Computed values

We ran MACE-MPA-0 (machine-learned potential) on orthorhombic iridium cobalt nickel silicide (IrCoNiSi6) (Imm2) and found that its bulk modulus B is 171 GPa.

When TiFe2Ga (Fm-3m) (+1.5% biaxial strain in the (001) plane) is calculated with LDA (VWN), the Fermi velocity averaged over the Fermi surface is 1.759 10⁵ m/s, the spin polarization near EF is -76.58 % and the max. atomic spin moment ms is 0.630 μB.

We ran DFT-PBEsol on trigonal ordered Mg0.5Zn1.5CuO3 (P31m) and found that its N(E) within ~0.4 eV of EF is 0.532 states/eV per atom, its spin polarization near EF is -46.55 %, its G_VRH is 27.54 GPa, its VRH Young's modulus is 77.55 GPa, its elastic modulus C11 is 177.8 GPa and its elastic modulus C12 is 121.1 GPa.

We ran DD-PBE0 on triclinic C6H12O6Re2S2 (P-1) (under 2 GPa) and found that its calculated lowest direct bandgap is 4.174 eV.

We ran PET-OMat-S (machine-learned potential) on trigonal cesium rubidium palladium carbide (CsRbPdC2) (P3m1) and found that its ΔHf is -0.03 eV/atom.

When Pd3Au3In2 (Pmmm) is calculated with DFT-PBEsol (remark: without LO-TO splitting), the highest-frequency Γ mode without LO–TO splitting is 180 cm-1.

When rhombohedral lutetium indium oxide (LuInO3) (R3c) (cell parameters taken from LuBiO3) is calculated with TASK, the directionally averaged hole effective mass (harmonic mean) is 0.887 mₑ.

We ran hybrid DFT (HSE06) on cubic VRuCoGa intermetallic (F-43m) and found that its calculated E_gap is 0.00 eV.

When cubic RhCoAl2 intermetallic (Fm-3m) is calculated with DFT-PBEsol, the N(E) within ~0.2 eV of EF is 0.394 states/eV per atom, the Fermi velocity averaged over the Fermi surface is 3.858 10⁵ m/s, the G_VRH is 101.0 GPa, the VRH Young's modulus is 259.6 GPa, the elastic modulus C11 is 296.8 GPa and the elastic modulus C12 is 153.9 GPa.

We ran HSE06+D3 on monoclinic sulfur(IV) oxide (SO2) (Cc) and found that its density ρ is 1.751 g/cm^3, its nearest-neighbor distance averaged over all atoms is 1.423 Å, its a is 8.518 Å, its lattice constant b is 14.90 Å, its c-axis lattice parameter is 4.207 Å and its angle β between the conventional lattice vectors a and c is 114.5 °. In the lab, SO2 (phase not stated) shows a density of 1.928 g/cm³ (82 K).

When tetragonal Pb2Cd3SeTe4 (I4mm) is calculated with DFT-PBEsol, the ΔHf is -0.30 eV/atom.

When tetragonal Pd2AuTl intermetallic (P4_2/mmc) (under 2 GPa) is calculated with DFT-PBEsol, the mean atomic volume is 16.7 Å^3/atom.

We ran GLLB-SC on tetragonal BeCN2 (I-42d) (under biaxial strain of +1.5% in the (001) plane) and found that its calculated lowest direct bandgap is 7.046 eV.

We ran HSEsol on orthorhombic BaEuAg2Cu2Ge4 (C222) and found that its calculated E_gap is 0.00 eV.

We ran DFT (r2SCAN) on BaGaP2O8 (C2/m) and found that its reflectance R at λ = 589 nm is 2.795 %, its n(589 nm) is 1.353, its k (589 nm) is 0.176, its n(193 nm) is 1.809 and its k (193 nm) is 0.002.

We ran DFT (r2SCAN) on orthorhombic Pd5Bi intermetallic (Cmme) (under uniaxial strain of +1.5% in the [100] direction) and found that its mean atomic volume is 16.4 Å^3/atom.